Simulation summary

Q: What does PBEsol on HSE06 geometries give for interstitial H (charge -1; 4.5 Å into the Si from the interface; nearest its centre are H at 0.0 Å, Si at 1.7 Å and Si at 2.5 Å) in a stack of SiO₂ on (110) silicon (remark: atoms' shifts narrowly missed their lab check; one small model of the interface)?
A: The initial-state Si 2p binding-energy shift caused by the defect (one atom 1.7 Å from the defect's centre) is -0.48 eV, the initial-state Si 2p binding-energy shift caused by the defect (mean over 3 atoms 2.5 Å from the defect's centre) is -0.36 eV, the initial-state Si 2p binding-energy shift caused by the defect (mean over 2 atoms 2.6 Å from the defect's centre) is -0.49 eV, the initial-state Si 2p binding-energy shift caused by the defect (one atom 2.7 Å from the defect's centre) is -0.50 eV, the initial-state Si 2p binding-energy shift caused by the defect (one atom 2.8 Å from the defect's centre) is -0.27 eV and the initial-state Si 2p binding-energy shift caused by the defect (one atom 2.9 Å from the defect's centre) is -0.31 eV.